Computed values

SiCl2SiCl3* → SiCl3* + SiCl2* on Si/Ti-terminated Ti5Si3(0001) by rev-vdW-DF2 (remark: not checked against measurements; the program warned about an electronic state) -> ΔE_r (each adsorbed species calculated separately) -2.14 eV
bare Pt(111), reaction ZnEt* → Zn* + Et* (further dissociation; following ZnEt2 → ZnEt* + Et*; the grafted Zn is bonded to three Pt of the surface), 1.07 nm² cell by RPBE//r2SCAN+rVV10 (remark: not checked against measurements; its electronic state is in doubt) -> net energy change on reaction, ΔE 0.35 eV
glassy LaAlO3, reaction La-O + CH3OH → La-OCH3 + H-O of one molecule with one La-O bond, at one 2.68 Å bond picked as typical, with the attacked La bonded to 6 O, and the leaving O to 1 Al and 3 La at angles of 92°, 100° and 141° to the bond by PBE0-D3(BJ) on r2SCAN+rVV10 geometries (remark: the same calculation in r2SCAN+rVV10 missed its lab check on reaction energies; a learned potential made the glass; other bonds change too; the search is unsure in glasses with a metal; the attacked bond doesn't fully break) -> reaction energy ΔE referenced to the isolated molecule and the bare glass, negative if favorable 1.46 eV
the reaction SiH3Cl* → SiH2Cl* + H* on Si-terminated Mo3Si(110) precovered with 3.7 N(CH3)2 per nm², 1.35 nm² cell by rev-vdW-DF2 (remark: not checked against measurements; an adsorbed state may be short-lived; the layer rearranges into a higher form than its reference, and a lower one may exist; the search may have missed a lower arrangement of the layer) -> ΔE_r (each adsorbed species calculated separately) 0.22 eV
non-crystalline SiOCN with 11 atom % H (represented by Si40O40N18C10H14), reaction Si-C + HBr → Si-Br + H-C of one molecule with one Si-C bond, at one 1.84 Å bond picked as typical, with the attacked Si bonded to 1 O and 3 C, and the leaving C to 2 H and 2 Si at angles of 105°, 109° and 114° to the bond by r2SCAN+rVV10 (remark: this method missed its lab check on reaction energies; the glass is a bond-switching model) -> reaction energy ΔE referenced to the isolated molecule and the bare glass, negative if favorable 0.76 eV
amorphous SiO2 (densified), reaction Si-O + H2 → Si-H + H-O of one molecule with one Si-O bond, lowest found in a search over such bonds by PBE0-D3(BJ) on r2SCAN+rVV10 geometries (remark: the same calculation in r2SCAN+rVV10 missed its lab check on reaction energies; the glass is a bond-switching model) -> reaction energy ΔE referenced to the isolated molecule and the bare glass, negative if favorable 0.24 eV
the reaction AlH(CH3)Cl* → AlH(CH3)* + Cl* on Al/Cu-terminated η2-CuAl(001) (axes b < c < a) by rev-vdW-DF2 (remark: this method puts whole depositions too far uphill) -> ΔE_r (each adsorbed species calculated separately) 0.05 eV
amorphous sp²-bonded BN, reaction B-N + HCl → B-Cl + H-N of one molecule with one B-N bond, mean over 3 typical bonds by r2SCAN on r2SCAN+rVV10 geometries (remark: the same calculation in r2SCAN+rVV10 missed its lab check on reaction energies; the glass is a bond-switching model; many such bonds gave no path) -> reaction energy ΔE referenced to the isolated molecule and the bare glass, negative if favorable 0.70 eV